First-principles data

We ran MACE-MPA-0 (machine-learned potential) on Ag5Zn2 (I4/mmm, tetragonal) and found that its G_VRH is 23.56 GPa, its Young's modulus E in the Hill approximation is 64.18 GPa, its elastic constant C11 is 118.6 GPa, its elastic constant C12 is 46.90 GPa, its elastic constant C13 is 70.55 GPa and its elastic constant C33 is 85.40 GPa. We ran PBEsol on CsClF6 (R-3m, rhombohedral) and found that its G_VRH is 3.26 GPa, its Young's modulus E in the Hill approximation is 8.87 GPa, its elastic constant C11 is 18.60 GPa, its elastic constant C12 is 7.35 GPa and its elastic constant C13 is 7.00 GPa. When UPtGa (P-62m) is calculated with SevenNet-l3i5 (machine-learned potential), the G_VRH is 31.14 GPa, the Young's modulus E in the Hill approximation is 86.16 GPa, the elastic constant C11 is 152.0 GPa, the elastic constant C12 is 89.47 GPa, the elastic constant C13 is 114.8 GPa and the elastic constant C33 is 192.8 GPa. When AcAgSO6 (P312) is calculated with MACE-MPA-0 (machine-learned potential), the G_VRH is 26.81 GPa, the Young's modulus E in the Hill approximation is 73.90 GPa, the elastic constant C11 is 151.1 GPa, the elastic constant C12 is 99.25 GPa, the elastic constant C13 is 67.16 GPa and the elastic constant C33 is 146.2 GPa.